{"compound": "Sc6GeS5", "space_group": "C2/m", "system": "(010) surface, 16.5 Å film", "method": "optB86b-vdW", "remark": "doubtful: it includes the strain energy of another functional's geometry", "surface energy [J/m²]": 1.27}
{"compound": "V3SiC (110)", "space_group": "Cmcm", "system": "5.8 Å film", "method": "r2SCAN", "surface energy [J/m²]": 3.00}
{"compound": "Hf2MnRh (110)", "space_group": "P4/mmm", "system": "11.2 Å film", "method": "PBEsol", "surface energy [J/m²]": 2.39}
{"compound": "Sc2ZrPd3 (110)", "space_group": "P4/mmm", "system": "9.1 Å film", "method": "PBEsol", "surface energy [J/m²]": 1.38}